First-principles data

- ordered Sc<sub>2</sub>Te<sub>2.5</sub>Se<sub>0.5</sub> (C2/m, No. 12): r2SCAN+rVV10 (remark: may be too low, without LO-TO splitting) upper limit of the phonon spectrum 273 cm-1
- As<sub>2</sub>S<sub>6</sub>SnTl<sub>2</sub> (P-3, No. 147): r2SCAN+rVV10 (remark: without LO-TO splitting) highest Γ-point phonon frequency 402 cm-1